We ran DFT-PBE on RbKH2In2B2P4O18 (space group P1) and found that its energy of mixing from KHInBP2O9 and RbHInBP2O9 in the P-1 structure is 0.468 meV/atom.